[DFT-PBEsol] Li2AgCl3 (#71), (100) plane strained biaxially by +0.8%: low-frequency dielectric constant = 21.8
[MACE-MPA-0 (machine-learned potential)] PbMg5S2Se4 (#8): formation enthalpy = -1.13 eV atom⁻¹
[DFT-PBEsol] MoReSe4, sheet, on the lattice of MoReS4: mean nearest-neighbour distance = 2.495 Å, distance between the outermost atomic planes = 3.671 Å, average distance from the Se site to its 3 nearest neighbors = 2.511 Å
[MACE-MPA-0 (machine-learned potential)] HfCr2N3 (#139): formation enthalpy = -0.91 eV atom⁻¹
[GW (G₀W₀@LDA)] diamond cubic Si (Fd-3m): calculated VBM–CBM gap = 1.23 eV; vs measured: band gap 1.12 eV (adamantine, 300 K)
[DFT-r2SCAN] LuAgSe2 (P212121), +2.4% uniaxial strain along [100], other dimensions held: mean nearest-neighbour distance = 2.747 Å, shortest Se–X distance (X in the first shell) = 2.719 Å, maximum first-shell Se–neighbour separation r_max = 2.850 Å
[rSCAN] RuCoPtNi (#47): total magnetic moment per atom = 1.26 Bohr magnetons per atom
[LDA (VWN)] SrHfBi2Sb4 (#123), 3 GPa (remark: doubtful: the k-mesh, or the interpolation on it, may be too coarse): electronic DOS g(E_F) = 0.734 states/eV per atom
[DFT-PBE] Mo4Cr4CN7 (#156), (0001) plane strained biaxially by +2% (remark: doubtful): volume = 9.4 Å³ per atom
[PET-OMAD-S (machine-learned potential)] ordered IrGe0.5Si0.5 (#31), -2% strain applied along the [100] axis: elastic strain energy = 0.452 meV per atom, σ (uniaxial, tension positive) = -0.241 GPa
[DFT-PBEsol] MnFePd3Ni3 (#99): volume = 12.5 Å³ per atom
[SevenNet-0+D3(BJ) (machine-learned potential)] Na3As (#225), -1% strain applied along the [110] axis: min. optical phonon freq. at Γ (imag. as negative) = 88.99 1/cm
[DFT-PBE] cubic BaZrO3, (110) plane strained biaxially by +1.6%: elastic strain energy = 6.662 meV per atom, half-trace of the in-plane stress tensor (compression negative) = 4.484 GPa
[PBE+U] rutile TiO2, -1.6% strain applied along the [001] axis: directional harmonic mean hole mass ⟨1/m_h*⟩⁻¹ = 2.288 m0, elastic strain energy = 3.186 meV per atom, σ (uniaxial, tension positive) = -5.841 GPa; vs measured: unstrained TiO2 (anatase, I41/amd): hole mass 0.8 m_e
[MACE-MPA-0 (machine-learned potential)] ScN (#194), initially NiAs-type: VRH shear modulus G = 111.2 GPa, modulus of elasticity (Hill average) = 277.7 GPa, ΔE relative to the B1 phase = 347.7 meV per atom, polycrystalline Poisson's ratio ν (Hill average) = 0.249, v_L (polycrystal) = 9.026 km/s, speed of sound (shear waves, polycrystal) = 5.218 km/s
[DFT-PBE] RuCoAl2 (#225): orientationally averaged unscreened plasma frequency = 5.590 eV, directionally averaged resistivity–mean free path product = 10.28 10⁻¹⁶ Ω m², polycrystalline Poisson's ratio ν (Hill average) = 0.254, v_L (polycrystal) = 6.955 km/s, speed of sound (shear waves, polycrystal) = 3.992 km/s, Debye temperature (elastic) = 566.8 K